Simulation summary

Task: estimate the DFT-r2SCAN result for substitutional Ca on the Sr site in Ba3Sr2Sb3 in P63/mcm (1-in-12 replacement).
Answer: a-axis lattice constant 9.927 Å, lattice constant c 7.589 Å, average bond length at the dopant site (14 nearest neighbors) 3.845 Å and lattice volume change on a per-atom basis -0.533 %

Q: What does DFT-r2SCAN give for C substituting for N (site 1 of 4) in GaAl2N2P in P3m1 (25% C)?
A: The a-axis lattice constant is 3.331 Å, the lattice constant c is 16.88 Å, the average bond length at the dopant site (4 nearest neighbors) is 1.977 Å and the lattice volume change on a per-atom basis is 0.075 %.

Task: estimate the DFT-r2SCAN result for substitutional K on the Sr site in Sr2PdGa10 in I4/mmm (1-in-4 replacement).
Answer: a-axis lattice constant 4.387 Å, lattice constant c 27.03 Å, average bond length at the dopant site (16 nearest neighbors) 3.411 Å and lattice volume change on a per-atom basis 0.314 %

Q: What does DFT-r2SCAN give for substitutional Al on the Ge site (site 2 of 2) in SnGe2SiSe8 in P2 (1-in-8 replacement)?
A: The a-axis lattice constant is 5.923 Å, the unit cell dimension b is 9.751 Å, the lattice constant c is 5.945 Å, the average bond length at the dopant site (4 nearest neighbors) is 2.390 Å and the lattice volume change on a per-atom basis is -0.908 %.